Simulation summary

HSE12s run on lanthanum aluminum antimonide LaAl2Sb in P4/mmm, tetragonal, at the lattice parameters of LaSn2Sb finished: DOS within ~0.2 eV of EF = 0.500 states/eV per atom, mean Fermi velocity ⟨vF⟩ = 7.008 10⁵ m/s